First-principles data

Compound & Space group & System & Functional & Remark & Result \\
\hline
C & Fd-3m & B on C's site next to interstitial C, charge 0, spin 1/2, about Cs symmetry, nucleus: C with 2 C at 1.25 to 1.35 Å and 1 B at 1.54 Å, part of the defect and with the most spin & r2SCAN on HSE06 geometries & in a test radical the isotropic part was over 25% off the all-electron value & isotropic ¹³C hyperfine coupling a 147 MHz; axial ¹³C hyperfine coupling b (A∥ = a + 2b) 80.7 MHz \\
zinc blende BP & F-43m & Re substitutional on B, under the most favourable growth conditions for the dopant, Δμ_Re = -0.38 eV and Δμ_B = -0.49 eV relative to the elemental phases & r2SCAN with HSE06 band edges & the defect may not keep this charge in a larger cell; not checked against measurements & formation energy with Fermi level at valence band top (charge +2) 4.39 eV \\
AbbA BaC-stacked HfSSe/GaSe heterobilayer with HfSSe on top, ordered Se-Hf-S from the bottom & - & stacking written from the bottom layer up, anion sites capitalized, lattice mismatch fully accommodated by strain & HSE06-D3(BJ) on r2SCAN+rVV10 geometries & not checked against measurements & electrostatic potential step (vacuum above minus below) 69.7 mV \\
amorphous SiO2 with 4.1 OH groups/nm² & - & C atom (in a molecule with no bond to the surface; bonded to 3 H and C; one of 3 alike) of intact adsorbed tBuOH, adsorbate coverage of 0.69 per nm² & HSE06 ΔSCF on r2SCAN+rVV10 geometries & its lab check passed, but had no case like this; one small patch, and a learned potential made the glass; the surface is metastable, as it has a lower form & core-level C 1s binding energy (from the vacuum level of the adsorbate-free surface, calibrated to one measured line) 290.42 eV \\
Si–N bond cleavage in the silicon nitride cluster model Si(OH)2F-NHSiH3 by F⁻ with NH4⁺ in aqueous solution & - & with 3 extra water molecules treated explicitly, 1 mol L⁻¹ preassembled etchant, via an associative pathway & ωB97M-V/C-PCM//B3LYP-D4 & this method missed its lab check; ωB97M-V's Si-N barriers are far below those from measured etch rates & Gibbs energy barrier at 25 °C (largest rise from the reactants or any minimum reached first) 26.4 kJ/mol; log10 of the Eyring rate per bond in s⁻¹ (25 °C, 1 mol/L of preassociated etchant) 8.2 \\
clean (10-10)-oriented GaN surface & - & F atom (in C5HF6O2; bonded to C; F-C 1.34 Å; one of 3 alike) of reacted hexafluoroacetylacetone (enol) (split into C5HF6O2 (on Ga and N) and H (on N)), adsorbate coverage of 1.01 per nm² & r2SCAN+rVV10 & other products may be lower & height above the adsorbate-free surface's top heavy atom 2.4 Å \\
monoclinic ZrO2 & - & Ca substitutional on Zr neighboring an O vacancy defect, charge -1, spin 1/2, on the O site with 3 Zr at a mean 2.09 Å, about C1 symmetry, nucleus: O with 4 Zr at 2.16 to 2.27 Å, 2.21 Å from the atom with the most spin & r2SCAN on HSE06 geometries & in a test radical the isotropic part was over 25% off the all-electron value & isotropic ¹⁷O hyperfine coupling a -6.55 MHz; axial ¹⁷O hyperfine coupling b (A∥ = a + 2b) -1.46 MHz \\
B20 RuSi & - & interstitial Ag atom & r2SCAN meta-GGA & the guest may have taken a host atom's site & distance from the Ag atom to its nearest neighbour, Si (charge +1) 2.28 Å \\